| Compound | System | Functional | Remark | C_Q(⁶⁷Zn) [MHz] | Quadrupolar asymmetry |
|---|---|---|---|---|---|
| reduced-density amorphous InGaZnO₄ (ρ = 4.75 g cm⁻³) | Zn atom (bonded to 4 O; to 5 O without the defect; 2.51 Å from the defect) at an O vacancy holding one H (charge +1; as H on metal; the missing O was bonded to 1 In, 2 Ga and 1 Zn; nearest metals Ga at 1.9 Å, Ga at 2.2 Å, In at 2.3 Å, Zn at 2.5 Å and Ga at 3.0 Å) | r2SCAN | such values missed their lab check; a learned potential made the glass | -21.9 | 0.55 |